First-principles data

We ran optB88-vdW//r2SCAN+rVV10 on the reaction Hf(NMe2)4 → HfC8H24N4(H)* (in which the surface's O-H bond parts, with what it took from the surface in brackets; Hf(NMe2)4 = tetrakis(dimethylamido)hafnium) at a full inhibitor layer of phenylphosphonic acid (bound by PhPO3H2 + OH* → PC6H5O3* + H* + H2O; 3.3 per nm²), less one molecule per cell, on a-HfO2 (6.7 OH/nm²) (1.19 nm² periodic slab model) (remark: not checked against measurements; one patch of a glass that a learned potential made) and found that its E(adsorbed products) − E(separated reactants) is -1.46 eV.
We ran r2SCAN+rVV10 on the reaction Mo(cht)(CO)3 → Mo(cht)(CO)2* + CO* (and then CO leaves to the gas; Mo(cht)(CO)3 = tricarbonyl(cycloheptatriene)molybdenum) at a full inhibitor layer of bis(dimethylamino)dimethylsilane (bound by SiMe2(NMe2)2 → SiC4H12N* + C2H6N*; 1.1 per nm²), less one molecule per cell, on clean (100) surface of TiN (1.78 nm² periodic slab model) (remark: not checked against measurements) and found that its E(adsorbed products) − E(separated reactants) is -2.24 eV and its net reaction energy with reactants and products at infinite separation is -1.25 eV.